Simulation summary

| compound | space group | system | theory | remark | result |
|---|---|---|---|---|---|
| BaMgSe2 | Pmmn | - | DFT (LDA) | - | cell volume per atom 27.2 Å³ per atom |
| NaYO$_2$ | C2/m | - | r2SCAN+D3(BJ)-ATM | without LO-TO splitting | maximum zone-center phonon frequency (no LO-TO splitting) 490 cm-1 |
| GaAgSr$_2$ | Amm2 | - | DFT (LDA) | - | cell volume per atom 28.8 Å³ per atom |
| A15 IrV$_3$ | - | (111) biaxial strain, ε = +3.6% | hybrid DFT (HSE06) | without LO-TO splitting | maximum zone-center phonon frequency (no LO-TO splitting) 303 cm-1 |
| Sn$_2$Au$_2$La | I4/mmm | fixed LaAu$_2$Ge$_2$ cell | hybrid DFT (HSE06) | without LO-TO splitting | maximum zone-center phonon frequency (no LO-TO splitting) 276 cm-1 |
| ZrHfS$_3$Te | Cm | (100) biaxial strain, ε = -1.5% | vdW-DF2 | - | cell volume per atom 27.2 Å³ per atom |
| SnNbS$_2$Se$_2$ | P$\bar{3}$m1 | (0001) biaxial strain, ε = -1.2% | r2SCAN+D3(BJ) | without LO-TO splitting | maximum zone-center phonon frequency (no LO-TO splitting) 376 cm-1 |
| SnZnIn$_2$N$_4$ | Pm | - | TASK | - | computed electronic band gap 0.29 eV |
| HfSnO$_3$ | R3m | - | DFT (r2SCAN) | - | formation energy from the elements -2.70 eV/atom |
| Sn$_5$In$_3$Ag$_2$Au$_2$ | Fmm2 | - | hybrid DFT (HSE06) | - | cell volume per atom 24.9 Å³ per atom |
| CdZn4S3Te2 | R3m | at 4 GPa | HSE12s | - | computed electronic band gap 1.40 eV |
| B3As2N | Cmc21 | - | GFN1-xTB (tight binding) | - | v$_L$ (polycrystal) 9.159 km s⁻¹; transverse wave speed c$_T$ in a polycrystalline solid 5.790 km s⁻¹; θ$_D$^el 869.9 K |
| MoNAs | C2/m | - | DFT-PBEsol | - | formation energy from the elements -0.04 eV/atom |
| InRbSbH | P3m1 | - | r2SCAN+D3(BJ) | - | directionally averaged hole effective mass (harmonic mean) 0.160 mₑ |
| Rb2NaTcO4 | I-4 | - | DFT-PBEsol | doubtful | average high-frequency dielectric constant 3.872; direction-averaged n(0) 1.968 |
| SnAg$_2$BaS$_2$Se$_2$ | C2 | (001) biaxial strain, ε = -2% | hybrid DFT (HSE06) | - | a 10.67 angstrom; b-axis length 7.290 angstrom; lattice constant c 7.036 angstrom; ρ 5.414 g cm⁻³; ⟨d$_{NN}$⟩ 2.564 angstrom; shortest Ag–X distance (X in the first shell) 2.477 angstrom |
| BaCaNb2O6 | Fm-3m | pressurized to 7.5 GPa | DFT (r2SCAN) | without LO-TO splitting | maximum zone-center phonon frequency (no LO-TO splitting) 795 cm-1 |
| MgAu2O4 | I41/a | - | r2SCAN+D3(BJ) | - | computed electronic band gap 1.85 eV |
| AgY$_2$Cd | P4/mmm | (001) biaxial strain, ε = -2.4% | DFT (r2SCAN) | - | minimum optical phonon frequency ω$_{min}$ at the Γ point (imaginary modes negative) 86.36 cm-1 |
| Sr$_2$RbCsAs$_2$ | P4mm | - | DFT (r2SCAN) | - | cell volume per atom 40.7 Å³ per atom |
| LaLuY2O6 | Pm | +0.5% uniaxial strain along [100] | DD-RSH-CAM | - | computed electronic band gap 6.66 eV |
| V$_2$ZrCN$_2$ | Imm2 | - | DFT-PBEsol | - | minimum optical phonon frequency ω$_{min}$ at the Γ point (imaginary modes negative) 144.5 cm-1 |
| Ag$_3$Na$_3$SbAs | R3m | - | PET-OMat-S+D3(BJ) (machine-learned potential) | - | bulk modulus B 34 GPa |
| GaAuLaCa | F$\bar{4}$3m | - | DFT-PBEsol | - | formation energy from the elements -0.64 eV/atom |